Computed values

Formula & Symmetry & Case & Method & Electronic density of states near the Fermi level (within about 0.4 eV) [states/eV per atom] \\
\hline
hexagonal Ga2Ni4YLa & P-6m2 & neutral La antisite on the Ni site (La_Ni) (next to 3 Ga, 1 La, 3 Ni and 3 Y), 32-atom cell & HSE06 hybrid DFT & 0.512 \\